Q: What does r2SCAN+rVV10 give for the band of the O-H stretch of OH bonded to Hf (the 2nd highest in wavenumber of 3 such; one mode per cell) at the reacting site before the step Hf-O-H* + TiCl4 → Hf-O-TiCl3* + HCl (earlier: HfCl4 binds at O-H and loses Cl as HCl, then H2O replaces the grafted group's Cl with OH, releasing HCl (three times)) on hydroxylated α-cristobalite SiO2(101) (single silanols, 4.9 OH/nm²) (cell area 1.6 nm²)?
A: The average bond length for the stretching mode is 0.959 Å and the Cartesian interatomic force constant along the bond is 51.2 eV/Å².